Calculations on interstitial nitrogen just below the Al/Ni-terminated (110) surface of NiAl (least strongly bound atom of the N adlayer (5.7 nm⁻², 4 per cell), lowest-energy site at a depth of up to 2.15 Å, other adatoms remaining on the surface) with rev-vdW-DF2 (remark: this method missed its lab check on pure metals) yield an energy relative to N on the surface of 0.38 eV.
With LC-ωPBE-D3(BJ)/SMD//B3LYP-D4, we obtain for the aqueous Si-H bond oxidation of SiH3-H by H2O2 (with NH3) (multi-step oxidation pathway, 3 extra explicit waters, 1 mol L⁻¹ pre-associated etchant) (remark: this method missed its lab check) a Gibbs energy of the reactant complex relative to the separated reactants (25 °C) of 24.7 kJ/mol, a Gibbs energy of the first transition state relative to the separated reactants (Si-O forms, 25 °C) of 61.1 kJ/mol, a Gibbs energy of the intermediate relative to the separated reactants (adduct, 25 °C) of 57.4 kJ/mol, a Gibbs energy of the second transition state relative to the separated reactants (H-O forms, Si-H breaks, O-O breaks and H transfer, 25 °C) of 130.5 kJ/mol and a Gibbs energy of the product complex relative to the separated reactants (25 °C) of -395.1 kJ/mol.